compound; symmetry; system; theory; remark; result
CuAl2; #140; Ta solute, chemical-potential range limited by precipitation of the pure elements or by vacancies forming spontaneously, without other compounds as competing phases; RPBE on r2SCAN geometries; the same calculation in r2SCAN missed its lab check; "Cu-rich equilibrium activation enthalpy of diffusion via V_Al, with its most stable site as the zero of energy 1.81 eV; Al-rich equilibrium activation enthalpy of diffusion via V_Al, with its most stable site as the zero of energy 2.04 eV"
Al3Sc; #221; Ti solute, chemical-potential range limited by precipitation of the pure elements or by vacancies forming spontaneously, without other compounds as competing phases; r²SCAN; "this method missed its lab check; this route is in doubt"; "Al-rich equilibrium activation enthalpy of diffusion via V_Al, with its most stable site as the zero of energy 4.86 eV; Sc-rich equilibrium activation enthalpy of diffusion via V_Al, with its most stable site as the zero of energy 2.03 eV"